When gaseous TiCl3 (10 Pa in 100 Pa of N2) is calculated with unimolecular rate theory on CCSD(T)//PBE0-D3(BJ) (remark: the same calculation in ωB97M-V missed its lab check on main-group rates), the log10 of the upper-bound overall first-order rate of one-step unimolecular decomposition in s⁻¹ at 100 °C is -46.4, the log10 of the upper-bound overall first-order rate of one-step unimolecular decomposition in s⁻¹ at 200 °C is -33.9, the log10 of the upper-bound overall first-order rate of one-step unimolecular decomposition in s⁻¹ at 300 °C is -25.8 and the log10 of the upper-bound overall first-order rate of one-step unimolecular decomposition in s⁻¹ at 400 °C is -20.2.
We ran unimolecular rate theory on ωB97M-V//PBE0-D3(BJ) on gaseous Cu(hfac)2 (10 Pa in 100 Pa of N2, hfac: hexafluoroacetylacetonate) (remark: this method missed its lab check on main-group rates) and found that its log10 of the upper-bound overall first-order rate of one-step unimolecular decomposition in s⁻¹ at 100 °C is -20.9, its log10 of the upper-bound overall first-order rate of one-step unimolecular decomposition in s⁻¹ at 200 °C is -12.0, its log10 of the upper-bound overall first-order rate of one-step unimolecular decomposition in s⁻¹ at 300 °C is -6.1, its log10 of the upper-bound overall first-order rate of one-step unimolecular decomposition in s⁻¹ at 400 °C is -2.0 and its temperature giving an upper bound of 0.01 s⁻¹ on the total first-order rate constant for one-step unimolecular decomposition is 400 °C.
We ran unimolecular rate theory on PBE0-D3(BJ) on gaseous CHCCHCHCHO (10 Pa in 100 Pa of N2) (remark: the same calculation in ωB97M-V missed its lab check on main-group rates; faster routes may be missing) and found that its log10 of the upper-bound overall first-order rate of one-step unimolecular decomposition in s⁻¹ at 100 °C is -28.3, its log10 of the upper-bound overall first-order rate of one-step unimolecular decomposition in s⁻¹ at 200 °C is -18.7, its log10 of the upper-bound overall first-order rate of one-step unimolecular decomposition in s⁻¹ at 300 °C is -12.4, its log10 of the upper-bound overall first-order rate of one-step unimolecular decomposition in s⁻¹ at 400 °C is -8.0 and its temperature giving an upper bound of 0.01 s⁻¹ on the total first-order rate constant for one-step unimolecular decomposition is 610 °C.
We ran unimolecular rate theory on PBE0-D3(BJ) on gaseous CF3CHCHC(CF3)O (10 Pa in 100 Pa of N2) (remark: the same calculation in ωB97M-V missed its lab check on main-group rates; faster routes may be missing) and found that its log10 of the upper-bound overall first-order rate of one-step unimolecular decomposition in s⁻¹ at 100 °C is -21.9, its log10 of the upper-bound overall first-order rate of one-step unimolecular decomposition in s⁻¹ at 200 °C is -12.9, its log10 of the upper-bound overall first-order rate of one-step unimolecular decomposition in s⁻¹ at 300 °C is -7.1, its log10 of the upper-bound overall first-order rate of one-step unimolecular decomposition in s⁻¹ at 400 °C is -3.0 and its temperature giving an upper bound of 0.01 s⁻¹ on the total first-order rate constant for one-step unimolecular decomposition is 430 °C.
We ran unimolecular rate theory on PBE0-D3(BJ) on gaseous C2H6 (10 Pa in 100 Pa of N2) (remark: the same calculation in ωB97M-V missed its lab check on main-group rates; faster routes may be missing) and found that its log10 of the upper-bound overall first-order rate of one-step unimolecular decomposition in s⁻¹ at 100 °C is -34.4, its log10 of the upper-bound overall first-order rate of one-step unimolecular decomposition in s⁻¹ at 200 °C is -23.7, its log10 of the upper-bound overall first-order rate of one-step unimolecular decomposition in s⁻¹ at 300 °C is -16.8 and its log10 of the upper-bound overall first-order rate of one-step unimolecular decomposition in s⁻¹ at 400 °C is -12.0.
We ran unimolecular rate theory on r2SCAN-D4//PBE0-D3(BJ) on gaseous HCl (10 Pa in 100 Pa of N2) (remark: the same calculation in ωB97M-V missed its lab check on main-group rates) and found that its log10 of the upper-bound overall first-order rate of one-step unimolecular decomposition in s⁻¹ at 100 °C is -52.3, its log10 of the upper-bound overall first-order rate of one-step unimolecular decomposition in s⁻¹ at 200 °C is -39.8, its log10 of the upper-bound overall first-order rate of one-step unimolecular decomposition in s⁻¹ at 300 °C is -31.7 and its log10 of the upper-bound overall first-order rate of one-step unimolecular decomposition in s⁻¹ at 400 °C is -26.0.
We ran unimolecular rate theory on CCSD(T)//PBE0-D3(BJ) on gaseous RuCp2 (10 Pa in 100 Pa of N2) (remark: the same calculation in ωB97M-V missed its lab check on main-group rates) and found that its log10 of the upper-bound overall first-order rate of one-step unimolecular decomposition in s⁻¹ at 100 °C is -49.0, its log10 of the upper-bound overall first-order rate of one-step unimolecular decomposition in s⁻¹ at 200 °C is -34.8, its log10 of the upper-bound overall first-order rate of one-step unimolecular decomposition in s⁻¹ at 300 °C is -25.5 and its log10 of the upper-bound overall first-order rate of one-step unimolecular decomposition in s⁻¹ at 400 °C is -19.0.
When gaseous CH3N(CH3)CHCHN(CH3)CH3 (10 Pa in 100 Pa of N2) is calculated with unimolecular rate theory on r2SCAN-D4//PBE0-D3(BJ) (remark: the same calculation in ωB97M-V missed its lab check on main-group rates; faster routes may be missing), the log10 of the upper-bound overall first-order rate of one-step unimolecular decomposition in s⁻¹ at 100 °C is -8.9, the log10 of the upper-bound overall first-order rate of one-step unimolecular decomposition in s⁻¹ at 200 °C is -2.8, the log10 of the upper-bound overall first-order rate of one-step unimolecular decomposition in s⁻¹ at 300 °C is 1.1, the log10 of the upper-bound overall first-order rate of one-step unimolecular decomposition in s⁻¹ at 400 °C is 3.8 and the temperature giving an upper bound of 0.01 s⁻¹ on the total first-order rate constant for one-step unimolecular decomposition is 220 °C.
When gaseous EtCpH (10 Pa in 100 Pa of N2, EtCpH: 1-ethylcyclopentadiene) is calculated with unimolecular rate theory on PBE0-D3(BJ) (remark: the same calculation in ωB97M-V missed its lab check on main-group rates; faster routes may be missing), the log10 of the upper-bound overall first-order rate of one-step unimolecular decomposition in s⁻¹ at 100 °C is -20.2, the log10 of the upper-bound overall first-order rate of one-step unimolecular decomposition in s⁻¹ at 200 °C is -11.9, the log10 of the upper-bound overall first-order rate of one-step unimolecular decomposition in s⁻¹ at 300 °C is -6.5, the log10 of the upper-bound overall first-order rate of one-step unimolecular decomposition in s⁻¹ at 400 °C is -2.7 and the temperature giving an upper bound of 0.01 s⁻¹ on the total first-order rate constant for one-step unimolecular decomposition is 425 °C.
We ran unimolecular rate theory on ωB97M(2)//PBE0-D3(BJ) on gaseous CH3CH(CH3)CH(CH3)CH3 (10 Pa in 100 Pa of N2) (remark: the same calculation in ωB97M-V missed its lab check on main-group rates; faster routes may be missing) and found that its log10 of the upper-bound overall first-order rate of one-step unimolecular decomposition in s⁻¹ at 100 °C is -29.0, its log10 of the upper-bound overall first-order rate of one-step unimolecular decomposition in s⁻¹ at 200 °C is -18.5, its log10 of the upper-bound overall first-order rate of one-step unimolecular decomposition in s⁻¹ at 300 °C is -11.6, its log10 of the upper-bound overall first-order rate of one-step unimolecular decomposition in s⁻¹ at 400 °C is -6.8 and its temperature giving an upper bound of 0.01 s⁻¹ on the total first-order rate constant for one-step unimolecular decomposition is 545 °C.
We ran unimolecular rate theory on ωB97M-V//PBE0-D3(BJ) on gaseous TiBr4 (10 Pa in 100 Pa of N2) (remark: this method missed its lab check on main-group rates; unsure, as CCSD(T) disagrees) and found that its log10 of the upper-bound overall first-order rate of one-step unimolecular decomposition in s⁻¹ at 100 °C is -21.2, its log10 of the upper-bound overall first-order rate of one-step unimolecular decomposition in s⁻¹ at 200 °C is -13.8, its log10 of the upper-bound overall first-order rate of one-step unimolecular decomposition in s⁻¹ at 300 °C is -9.1, its log10 of the upper-bound overall first-order rate of one-step unimolecular decomposition in s⁻¹ at 400 °C is -5.9 and its temperature giving an upper bound of 0.01 s⁻¹ on the total first-order rate constant for one-step unimolecular decomposition is 590 °C.
We ran unimolecular rate theory on PBE0-D3(BJ) on gaseous SiI3OCH3 (10 Pa in 100 Pa of N2) (remark: the same calculation in ωB97M-V missed its lab check on main-group rates) and found that its log10 of the upper-bound overall first-order rate of one-step unimolecular decomposition in s⁻¹ at 100 °C is -22.6, its log10 of the upper-bound overall first-order rate of one-step unimolecular decomposition in s⁻¹ at 200 °C is -14.2, its log10 of the upper-bound overall first-order rate of one-step unimolecular decomposition in s⁻¹ at 300 °C is -8.7, its log10 of the upper-bound overall first-order rate of one-step unimolecular decomposition in s⁻¹ at 400 °C is -4.9 and its temperature giving an upper bound of 0.01 s⁻¹ on the total first-order rate constant for one-step unimolecular decomposition is 500 °C.
When gaseous WO2I (10 Pa in 100 Pa of N2) is calculated with unimolecular rate theory on ωB97M(2)//PBE0-D3(BJ) (remark: the same calculation in ωB97M-V missed its lab check on main-group rates), the log10 of the upper-bound overall first-order rate of one-step unimolecular decomposition in s⁻¹ at 100 °C is -33.3, the log10 of the upper-bound overall first-order rate of one-step unimolecular decomposition in s⁻¹ at 200 °C is -23.7, the log10 of the upper-bound overall first-order rate of one-step unimolecular decomposition in s⁻¹ at 300 °C is -17.5 and the log10 of the upper-bound overall first-order rate of one-step unimolecular decomposition in s⁻¹ at 400 °C is -13.3.
We ran unimolecular rate theory on ωB97M-V//PBE0-D3(BJ) on gaseous Ir(MeCp)(chd) (10 Pa in 100 Pa of N2, chd: 1,3-cyclohexadiene) (remark: this method missed its lab check on main-group rates; faster routes may be missing) and found that its log10 of the upper-bound overall first-order rate of one-step unimolecular decomposition in s⁻¹ at 100 °C is -33.5, its log10 of the upper-bound overall first-order rate of one-step unimolecular decomposition in s⁻¹ at 200 °C is -22.2, its log10 of the upper-bound overall first-order rate of one-step unimolecular decomposition in s⁻¹ at 300 °C is -14.9, its log10 of the upper-bound overall first-order rate of one-step unimolecular decomposition in s⁻¹ at 400 °C is -9.7 and its temperature giving an upper bound of 0.01 s⁻¹ on the total first-order rate constant for one-step unimolecular decomposition is 640 °C.
We ran unimolecular rate theory on PBE0-D3(BJ) on gaseous CH3CHO (10 Pa in 100 Pa of N2) (remark: the same calculation in ωB97M-V missed its lab check on main-group rates; faster routes may be missing) and found that its log10 of the upper-bound overall first-order rate of one-step unimolecular decomposition in s⁻¹ at 100 °C is -32.4, its log10 of the upper-bound overall first-order rate of one-step unimolecular decomposition in s⁻¹ at 200 °C is -22.3, its log10 of the upper-bound overall first-order rate of one-step unimolecular decomposition in s⁻¹ at 300 °C is -15.7, its log10 of the upper-bound overall first-order rate of one-step unimolecular decomposition in s⁻¹ at 400 °C is -11.2 and its temperature giving an upper bound of 0.01 s⁻¹ on the total first-order rate constant for one-step unimolecular decomposition is 795 °C.
We ran unimolecular rate theory on ωB97M(2)//PBE0-D3(BJ) on gaseous Co(EtCp)2 (10 Pa in 100 Pa of N2) (remark: the same calculation in ωB97M-V missed its lab check on main-group rates; far from the other functionals; a ground state's spin is unsure) and found that its log10 of the upper-bound overall first-order rate of one-step unimolecular decomposition in s⁻¹ at 100 °C is -7.1, its log10 of the upper-bound overall first-order rate of one-step unimolecular decomposition in s⁻¹ at 200 °C is -1.8, its log10 of the upper-bound overall first-order rate of one-step unimolecular decomposition in s⁻¹ at 300 °C is 1.6, its log10 of the upper-bound overall first-order rate of one-step unimolecular decomposition in s⁻¹ at 400 °C is 4.0 and its temperature giving an upper bound of 0.01 s⁻¹ on the total first-order rate constant for one-step unimolecular decomposition is 195 °C.